DFT results

Formula	System	Theory	Net spin on the atom (in its Voronoi cell) [electrons]	Net s spin on the atom (in its PAW sphere) [electrons]	Net p spin on the atom (in its PAW sphere) [electrons]
diamond cubic Si	nitrogen–germanium complex (Nᵢ–Ge_{Si}), charge 0, spin 1/2, about Cs symmetry, nucleus: Si with 4 Si at 2.36 to 2.45 Å, 5.67 Å from the atom with the most spin	HSE06	0.058	0.010	0.020